First-principles data

According to r²SCAN, SnCu6 [R-3m] (under biaxial strain of +0.75% in the (10-10) plane) has a strain component in the direction normal to (10-10) of -0.980 %.

According to GGA-PBEsol, NiIn2Co5 [R3m] (under biaxial strain of -1% in the (10-10) plane) has a strain component in the direction normal to (10-10) of 1.235 %.

At the HSE06 level, CuKRb2Cs2Sb2 [R-3m] (under biaxial strain of -2% in the (10-10) plane) shows a strain component in the direction normal to (10-10) of 1.673 %.

According to r²SCAN, Cr2Ti2HfN5 [R3m] (under biaxial strain of -1.2% in the (10-10) plane) has a strain component in the direction normal to (10-10) of 0.702 %.

According to HSE06, ZnSrO2 [R-3m] (under biaxial strain of +1% in the (10-10) plane) has a strain component in the direction normal to (10-10) of -0.970 %.

According to r²SCAN, Cu3Mg2SbO6 [R-3c] (under biaxial strain of -1.6% in the (10-10) plane) has a strain component in the direction normal to (10-10) of 1.253 %.